Calculated properties

compound; symmetry; case; theory; remark; result
Ge2Ni2Th; No. 139; with +0.75% equibiaxial strain parallel to (001) in the ordered crystal's frame; rev-vdW-DF2; -; average DOS within approximately ±0.4 eV of the Fermi level 0.647 states/eV per atom
RuIrCo3; Cm; -; r2SCAN meta-GGA; -; "average DOS within approximately ±0.4 eV of the Fermi level 1.081 states/eV per atom; spin polarization near the Fermi level -25.91 %; maximum site-projected spin moment 1.949 Bohr magnetons"
rammelsbergite (As2Ni); No. 58; Cu atom occupying a Ni lattice site (Cu_Ni), 1-in-8 replacement; DFT (PBEsol); -; average DOS within approximately ±0.4 eV of the Fermi level 0.389 states/eV per atom
NbS7SeW3; No. 156; neutral S on the W site (S_W) (site 3 of 3), 36-atom supercell; optB88-vdW; doubtful: the average over energy may be far from the value at the Fermi level itself, and can even change the other way; average DOS within approximately ±0.4 eV of the Fermi level 0.265 states/eV per atom
CMoW; No. 18; -; DFT (PBEsol); -; average DOS within approximately ±0.4 eV of the Fermi level 0.514 states/eV per atom
θ-CuGa2; No. 123; -; DFT-LDA; -; average DOS within approximately ±0.4 eV of the Fermi level 0.239 states/eV per atom
AlSi3Ti4; No. 6; Ga atom occupying a Si lattice site (Ga_Si) (site 2 of 3), 16.7% Ga doping; DFT (PBE); -; average DOS within approximately ±0.4 eV of the Fermi level 0.571 states/eV per atom
CGeSi2; No. 160; with +0.5% equibiaxial strain parallel to (0001) in the ordered crystal's frame; GFN1-xTB (tight binding); -; average DOS within approximately ±0.4 eV of the Fermi level 0.177 states/eV per atom
CoMoSi4; No. 65; -; r2SCAN meta-GGA; -; "average DOS within approximately ±0.4 eV of the Fermi level 0.380 states/eV per atom; spin polarization near the Fermi level -14.49 %; maximum site-projected spin moment 1.480 Bohr magnetons"
W3MoB8; P3m1; O substituting for B (site 6 of 8), 3.12% O; DFT (PBE); -; average DOS within approximately ±0.4 eV of the Fermi level 0.307 states/eV per atom
cubic Laves phase HfZn2; -; Mn atom occupying a Hf lattice site (Mn_Hf), 1-in-8 replacement; revPBE; doubtful; average DOS within approximately ±0.4 eV of the Fermi level 0.761 states/eV per atom
Ca3AuN; Pm-3m; C substituting for N, 25% C; DFT (PBE); -; average DOS within approximately ±0.4 eV of the Fermi level 0.555 states/eV per atom